compound & system & method & remark & result \\
\hline
Ge(100)-(2×1), with one H on each dimer atom, after replacing 6.3 H per nm² by Br & reaction H(surface) + HBr(g) → Br(surface) + H2(g), 1.28 nm² cell & HSE06//r2SCAN+rVV10 & r2SCAN+rVV10 missed its lab check on metals & mean energy of reaction for building up this coverage from zero -0.58 eV; mean ΔE$_{rxn}$ from 4.7 nm⁻² up to this coverage -0.47 eV \\
S/ZrN(100) with 14.3 S atoms nm⁻² adsorbed on the originally clean surface & reaction H2S(g) → S(surface) + H2(g), 0.84 nm² surface cell & r2SCAN+rVV10 & not checked against measurements; a rebuilt layer, which a real surface needn't reach; its electronic state is in doubt; the slab may be too thin & mean energy of reaction for building up this coverage from zero -0.99 eV \\